Computed values

1. (010) BiGa2In2P3 surface (Cm, monoclinic), 6.1 Å slab: DFT-PBEsol surface energy 0.56 J/m²
2. NiAs-type AlAs (P63/mmc), (11-20) surface, 9.4 Å film: SCAN work function φ 5.22 eV
3. (11-20) Al2BInP4 surface (P3m1, trigonal), 5.6 Å slab: DFT (LDA) ionization potential 5.20 eV
4. AlGa2InO6 (R3, rhombohedral): PBE+D3 effective mass of electrons 0.26 mₑ